formula & case & functional & remark & initial-state O 1s binding energy relative to the average for oxygen in the defect-free film [eV] & O 1s binding energy shift in the initial-state approximation, relative to the same atom without the defect [eV] \\
\hline
amorphous In-Zn oxide (In:Zn = 1:5) & O atom (bonded to 4 Zn; 1.89 Å from the defect) at an O vacancy (charge +2; the missing O was bonded to 4 Zn; nearest metals Zn at 1.7 Å, Zn at 2.4 Å, Zn at 2.7 Å, Zn at 2.9 Å and In at 3.1 Å) & r2SCAN & not checked against measurements; a learned potential made the glass; includes a lasting rearrangement of the glass; without the cell's charged background, about 0.2 eV higher per unit of positive charge; with the core hole its sign may differ & -0.11 & 0.01 \\